Calculated properties

N(CH<sub>3</sub>)<sub>2</sub> on Si-terminated Mo<sub>3</sub>Si(110) with 11.8 preadsorbed Si atoms per nm², surface cell area 1.35 nm²; rev-vdW-DF2 (remark: the surface itself rearranges); shortest N-Si distance (adsorbate N, surface Si) 1.72 angstrom; C–H bond length in the adsorbate 1.10 angstrom; C–N bond length in the adsorbate 1.46 angstrom